W3NbSe2Te6 [Pm, monoclinic] by optB88-vdW -> ΔHf -0.20 eV atom⁻¹
CoCu [P2/m, monoclinic] by r2SCAN (remark: doubtful: it includes the strain energy of another functional's geometry) -> ΔHf 0.13 eV atom⁻¹
In2Ga2AlSb5 [R3m] by TPSS (remark: doubtful: it includes the strain energy of another functional's geometry) -> ΔHf -0.08 eV atom⁻¹
TlMnTiF7 [Cmcm, orthorhombic] by PBE+U -> ΔHf -3.18 eV atom⁻¹
CsCl-type AlRu by revTPSS -> ΔHf -0.65 eV atom⁻¹; vs experimental value: formation enthalpy = -120 kJ/mol
Be2BiBr [P3m1, trigonal] by PBE+D3(BJ) -> ΔHf 0.26 eV atom⁻¹
Pb2ZrTiO6 [Pmm2] by PBEsol -> ΔHf -2.45 eV atom⁻¹
GaAl2P2As [P3m1, trigonal] by MACE-MPA-0 (machine-learned potential) -> ΔHf -0.51 eV atom⁻¹